Computed values

crystal  case  method  remark  isotropic ¹H hyperfine coupling (mean over the 5 sites where it's bonded to 2 Zn) [MHz]
a-InGaZnO4 cooled at a rate of 3 × 10¹² K/s  H that isn't a hydroxyl's at interstitial H (charge 0; with a neutral H atom or a hole on O)  LAK on r2SCAN geometries  a learned potential made the glass; such forms are almost never the stable ones; most sites ionize in HSE06  794